Simulation summary

## Sn2Ge2Te3Se (space group Cm)
r²SCAN results
remark: doubtful: the cell and its end members may not have kept one structure
energy of mixing from SnGeTe2 and SnGeSe2 in the Cm structure: 3.711 meV/atom